{"formula": "ScFe2Ga4", "sg": "I4/mmm", "xc": "DFT (PBEsol)", "lowest optical phonon frequency at Γ (imaginary shown as negative) [cm^-1]": 90.83}
{"formula": "WMnFeGa", "sg": "F-43m, no. 216", "xc": "DFT (PBEsol)", "lowest optical phonon frequency at Γ (imaginary shown as negative) [cm^-1]": 164.3}
{"formula": "antiperovskite Ba3SnO", "sg": "Pm-3m", "xc": "MACE-MPA-0 (machine-learned potential)", "lowest optical phonon frequency at Γ (imaginary shown as negative) [cm^-1]": 44.73}
{"formula": "V3MoC4", "sg": "P4/mmm, no. 123", "xc": "DFT (PBEsol)", "lowest optical phonon frequency at Γ (imaginary shown as negative) [cm^-1]": 154.7}
{"formula": "GeGaSbSe", "sg": "P3m1, no. 156", "xc": "BLYP+D3", "remark": "doubtful: it relaxed to a cell whose proportions differ from the given one's by over 8%", "lowest optical phonon frequency at Γ (imaginary shown as negative) [cm^-1]": 51.72}
{"formula": "Hf2ZnAl", "sg": "Amm2, no. 38", "xc": "DFT (PBEsol)", "lowest optical phonon frequency at Γ (imaginary shown as negative) [cm^-1]": 103.9}
{"formula": "Sn3As4", "sg": "P-43m", "case": "at 1 GPa", "xc": "DFT-LDA", "lowest optical phonon frequency at Γ (imaginary shown as negative) [cm^-1]": 59.70}
{"formula": "Ag2Ge3", "sg": "P63/mmc", "xc": "r2SCAN meta-GGA", "remark": "doubtful: it relaxed to a cell whose proportions differ from the given one's by over 8%", "lowest optical phonon frequency at Γ (imaginary shown as negative) [cm^-1]": 16.52}
{"formula": "V2PtNi3", "sg": "P4/mmm, no. 123", "xc": "DFT (PBEsol)", "lowest optical phonon frequency at Γ (imaginary shown as negative) [cm^-1]": 85.64}
{"formula": "Ge3SnS3Te", "sg": "Amm2", "xc": "PET-OMAD-S (machine-learned potential)", "lowest optical phonon frequency at Γ (imaginary shown as negative) [cm^-1]": -67.42}
{"formula": "ordered Ba1.5Ca0.5PbO4", "sg": "P-3m1, no. 164", "xc": "MACE-MPA-0 (machine-learned potential)", "lowest optical phonon frequency at Γ (imaginary shown as negative) [cm^-1]": -132.8}
{"formula": "C2H4Bi4", "sg": "Cc", "xc": "PET-MAD-S 1.6+D3(BJ) (machine-learned potential)", "lowest optical phonon frequency at Γ (imaginary shown as negative) [cm^-1]": 15.88}
{"formula": "UAl3 (uranium trialuminide)", "sg": "Pm-3m, no. 221", "case": "uniaxial strain ∥ [001]: +1.5%", "xc": "SevenNet-0 (machine-learned potential)", "remark": "not the ground state", "lowest optical phonon frequency at Γ (imaginary shown as negative) [cm^-1]": 119.3}
{"formula": "C2Cl16Si6", "sg": "P-1, no. 2", "case": "at a pressure of 1.5 GPa", "xc": "HSE06+D3(BJ)", "lowest optical phonon frequency at Γ (imaginary shown as negative) [cm^-1]": 34.62}
{"formula": "cubic Laves phase ZrCo2", "case": "(001) in-plane biaxial strain of +0.5%", "xc": "MACE-MPA-0 (machine-learned potential)", "lowest optical phonon frequency at Γ (imaginary shown as negative) [cm^-1]": 103.8}
{"formula": "C4Te6", "sg": "P21/c, no. 14", "xc": "r2SCAN+D3(BJ)", "lowest optical phonon frequency at Γ (imaginary shown as negative) [cm^-1]": 29.33}
{"formula": "V2MoTiN4", "sg": "P-6m2", "xc": "DFT (PBEsol)", "lowest optical phonon frequency at Γ (imaginary shown as negative) [cm^-1]": 164.7}
{"formula": "ordered In0.25Ga0.75As0.25Sb0.75", "sg": "Amm2, no. 38", "xc": "MACE-MPA-0 (machine-learned potential)", "lowest optical phonon frequency at Γ (imaginary shown as negative) [cm^-1]": 41.34}
{"formula": "Hf2Pd2GaBi", "sg": "P-4m2, no. 115", "xc": "vdW-DF3-opt1", "lowest optical phonon frequency at Γ (imaginary shown as negative) [cm^-1]": 86.80}
{"formula": "RuPt", "sg": "P4/mmm", "xc": "DFT (PBEsol)", "lowest optical phonon frequency at Γ (imaginary shown as negative) [cm^-1]": 164.4}
{"formula": "Cu2CaSiS3Se", "sg": "Cm, no. 8", "xc": "DFT (PBEsol)", "lowest optical phonon frequency at Γ (imaginary shown as negative) [cm^-1]": 49.49}
{"formula": "ordered VMn2Ge0.5Si0.5", "sg": "P4/mmm, no. 123", "xc": "DFT (PBEsol)", "lowest optical phonon frequency at Γ (imaginary shown as negative) [cm^-1]": 174.2}
{"formula": "Ti4IrZn3", "sg": "Pmmm, no. 47", "xc": "r2SCAN meta-GGA", "remark": "doubtful: it relaxed to a cell whose proportions differ from the given one's by over 8%", "lowest optical phonon frequency at Γ (imaginary shown as negative) [cm^-1]": 65.86}
{"formula": "PtNi5Si6", "sg": "Pmm2, no. 25", "xc": "DFT (PBEsol)", "lowest optical phonon frequency at Γ (imaginary shown as negative) [cm^-1]": 74.54}